[OFR2] tetragonal Mg2Sc3Ag [P4/mmm, no. 123], H_i⁰, 24-atom supercell, referenced to the pure elements (remark: doubtful: it includes the strain energy of another functional's geometry): E_f = -0.39 eV
[SCAN+rVV10] tetragonal Ta3NbV2C6 [P4mm, no. 99], v_C⁰ (next to 1 Nb and 5 Ta), 48-atom supercell, referenced to the pure elements (remark: doubtful: it includes the strain energy of another functional's geometry): E_f = 0.50 eV
[DFT (r2SCAN)] tetragonal CaAuF4 [I4/mcm, no. 140], V_F⁰, 24-atom supercell, referenced to the pure elements: E_f = 2.42 eV
[PET-OMat-S (machine-learned potential)] Pb5Sn3SeTe7 [Cm], neutral Pb vacancy (site 2 of 5), 48-atom cell, from the pure elements: E_f = 0.83 eV